1. orthorhombic Al$_{3}$InCu$_{2}$ [Fmm2]: LDA DOS within ~0.4 eV of E$_{F}$ 0.347 states/eV per atom
2. HfZrCr4 [F-43m]: HSE06 DOS within ~0.4 eV of E$_{F}$ 0.503 states/eV per atom
3. monoclinic HfNb$_{2}$Ti$_{3}$C$_{6}$ [C2/m], neutral antisite titanium on the niobium sublattice, 36-atom supercell: HSE06 DOS within ~0.4 eV of E$_{F}$ 0.194 states/eV per atom
4. tetragonal Pt$_{9}$AgCu$_{2}$ [P4/mmm], indium at the silver position, on 1 of 4 sublattice sites: r2SCAN DOS within ~0.4 eV of E$_{F}$ 0.790 states/eV per atom